According to HSE06-D3(BJ)//r²SCAN+rVV10, the reaction [C6H6N]* + Hf(OiPr)4 → OiPr* + [C6H6N]Hf(OiPr)3 (Hf(OiPr)4 = tetraisopropoxohafnium) at a full inhibitor layer of aniline (bound by aniline + OH* → C6H6N* + H2O; 4.2 per nm²) on amorphous HfO2 with 6.7 OH per nm² (1.19 nm² cell) (remark: not checked against measurements; crowded by its periodic images; from a constrained structure, not a true saddle; one patch of a glass that a learned potential made) has an activation barrier (from the adsorbed state) of 1.87 eV.
According to transition-state theory on HSE06-D3(BJ)//r²SCAN+rVV10, the reaction O-H* + HfCp(NMe2)3 → O-Hf(C5H5)(NMe2)2* + HNMe2 (HfCp(NMe2)3 = (cyclopentadienyl)tris(dimethylamido)hafnium) on (101)-oriented α-cristobalite SiO₂ with single ≡Si–OH groups at a surface concentration of 4.9 nm⁻² (1.63 nm² periodic slab, gas held at 10 Pa) (remark: r2SCAN+rVV10 missed its lab check on sticking probabilities; a lower path may exist) has a Arrhenius activation energy of the reaction from the adsorbed state (250 °C) of 0.06 eV, a log10 of the rate constant of the reaction from the adsorbed state in s⁻¹ (250 °C) of 12.2, a log10 of the reverse rate constant in s⁻¹ (250 °C) of 5.0 and a log10 of the reaction probability per collision (250 °C) of 0.0.
At the transition-state theory on r²SCAN+rVV10 level, the reaction [C6H5S]* + Ru(tmm)(CO)3 → [C6H5S]Ru(tmm)(CO)2* + CO (Ru(tmm)(CO)3 = tricarbonyl(trimethylenemethane)ruthenium) at a full inhibitor layer of benzenethiol (bound by PhSH → C6H5S* + ½ H2; 5.4 per nm²) on bare copper(111) (1.48 nm² periodic slab, gas held at 10 Pa) (remark: not checked against measurements; from a constrained structure, not a true saddle; with estimated vibrations) shows a log10 of the prefactor of the reaction from the adsorbed state in s⁻¹ (250 °C) of 12.6 and a log10 of the rate constant of the reaction from the adsorbed state in s⁻¹ (250 °C) of -79.2.
At the transition-state theory on optB88-vdW//r²SCAN+rVV10 level, the reaction [C8H17S]* + Ru(EtCp)2 → EtCp* + [C8H17S]Ru(EtCp) (Ru(EtCp)2 = bis(ethylcyclopentadienyl)ruthenium) at a full inhibitor layer of 1-octanethiol (bound by OctSH → C8H17S* + ½ H2; 5.7 per nm²) on bare ruthenium(0001) (1.57 nm² periodic slab, gas held at 10 Pa) (remark: not checked against measurements; an inhibitor lifts off the surface, over an unknown barrier; from a constrained structure, not a true saddle; with estimated vibrations) shows a Arrhenius activation energy of the reaction from the adsorbed state (250 °C) of 7.88 eV, a log10 of the rate constant of the reaction from the adsorbed state in s⁻¹ (250 °C) of -63.1 and a log10 of the reaction probability per collision (250 °C) of -76.5.